Calculated properties

the gas-phase dissociation GaEtCl → GaCl + C2H5; ωB97M-V//ωB97X-D3(BJ) (remark: not checked against measurements); bond dissociation energy (BDE) at 0 K 0.63 eV
H atom loss from gaseous ReO3H to form ReO3; ωB97M-V//ωB97X-D3(BJ) (remark: not checked against measurements); bond dissociation energy (BDE) at 0 K 3.44 eV
gas-phase dissociation BH(NMe2)2 → B(NMe2)2 + H; ωB97M-V//ωB97X-D3(BJ) (remark: not checked against measurements); bond dissociation energy (BDE) at 0 K 4.57 eV
gas-phase dissociation HfCl3(Me-amd) → HfCl3 + Me-amd, Me-amd: N,N'-dimethylacetamidinato; PBE0-D3(BJ)//ωB97X-D3(BJ) (remark: not checked against measurements); bond dissociation energy (BDE) at 0 K 5.05 eV
gas-phase dissociation NbO(OMe)3 → Nb(OMe)3 + O; B2GP-PLYP-D3(BJ)//ωB97X-D3(BJ) (remark: not checked against measurements); bond dissociation energy (BDE) at 0 K 7.83 eV
gas-phase dissociation GeH3(SiMe3) → GeH3 + SiMe3; B2GP-PLYP-D3(BJ)//ωB97X-D3(BJ) (remark: not checked against measurements); bond dissociation energy (BDE) at 0 K 3.27 eV
the gas-phase dissociation tBuCl → CH3CCl(CH2)CH3 + H, parent molecule: tert-butyl chloride; r²SCAN-D4//ωB97X-D3(BJ) (remark: not checked against measurements); bond dissociation energy (BDE) at 0 K 4.06 eV
the gas-phase dissociation RhCp(thf) → Rh(thf) + Cp, thf: tetrahydrofuran; PBE0-D3(BJ)//ωB97X-D3(BJ) (remark: not checked against measurements; a ground state's spin is unsure); bond dissociation energy (BDE) at 0 K 3.47 eV
dissociation of gaseous C2H2 into two CH fragments, parent molecule: acetylene; ωB97M-V//ωB97X-D3(BJ) (remark: not checked against measurements); bond dissociation energy (BDE) at 0 K 9.81 eV
gas-phase dissociation InMe(OSiMe3) → InMe + OSiMe3; r²SCAN-D4//ωB97X-D3(BJ) (remark: not checked against measurements); bond dissociation energy (BDE) at 0 K 2.72 eV
gas-phase dissociation ZnH(vinyl) → Zn(vinyl) + H; PBE0-D3(BJ)//ωB97X-D3(BJ) (remark: not checked against measurements); bond dissociation energy (BDE) at 0 K 3.26 eV
gas-phase dissociation nPrCOOH → CH2C(O)OH + C2H5, parent molecule: butyric acid; PBE0-D3(BJ)//ωB97X-D3(BJ) (remark: not checked against measurements); bond dissociation energy (BDE) at 0 K 3.48 eV